Simulation summary

cubic Cr3As (Pm-3n), neutral vacant arsenic site (VAs), 32-atom cell by BLYP => DOS within ~0.4 eV of EF 0.871 states/eV per atom
orthorhombic K3F2Br (Immm), (1 0 0) surface plane, 8.5 Å film by GGA-PBEsol => surface energy σ 0.28 J/m²
tetragonal Sc2Zn2Sn (P4/mbm), neutral vacant tin site (VSn), 30-atom cell, from the pure elements by GGA-PBEsol => E_f 2.65 eV
stannite Cu2CdSiTe4 (I-42m), zirconium-for-copper substitution (ZrCu), 1 in 8 by HSE (remark: doubtful) => total spin magnetic moment of the cell 0.250 μB, largest on-site spin moment 0.126 μB
orthorhombic K2AgVS4 (Fddd), (0 1 0) surface plane, 12.8 Å film by r²SCAN => ionisation energy 4.98 eV
Sb2S3, sheet by SOGGA => ionisation energy 4.93 eV
tetragonal BaMg2AgGa (I4mm), (1 0 0) surface plane, 9.3 Å film by HSE => DOS within ~0.2 eV of EF 0.610 states/eV per atom
tetragonal CuO (cupric oxide) (P42/mmc) by BEEF-vdW => DOS within ~0.4 eV of EF 0.576 states/eV per atom
RuNiSi, (001) slab, about 10 Å thick (on the ordered crystal's own axes), with Pd for the outermost Ni by HSE => computed E_gap 0.00 eV
rhombohedral Nb3Mo3PbSi (R3) by HSE => V/N 16.6 Å³/atom
rhombohedral KNaSr2Cl6 (R3), barium-for-potassium substitution (BaK), 1 in 4 by HSE => computed widest band gap in the vicinity of the Fermi level 6.109 eV, computed electronic gap between occupied and empty levels 0.000 eV
hexagonal Ca2Mg3Zn (P63/mmc) by HSE => DOS within ~0.4 eV of EF 0.477 states/eV per atom
monoclinic Ti6V2FePt3N3 (C2/m) by r²SCAN => ΔEf -1.17 eV per atom
monoclinic Sc3ZrO (Cm) by optPBE-vdW => ΔEf -1.25 eV per atom
rhombohedral MgPb3S3Se (R3m), neutral vacant lead site (VPb) (site 2 of 3), 32-atom cell, from the pure elements by LAK (remark: doubtful: it includes the strain energy of another functional's geometry) => E_f 2.37 eV
monoclinic Bi3GaO6 (P21/c), (0 0 1) surface plane, 12.2 Å film by GGA-PBEsol (remark: doubtful: the cells may differ in a second way, such as a distortion that only some of them made, so their differences needn't come from the stated change) => CBM depth below vacuum 2.68 eV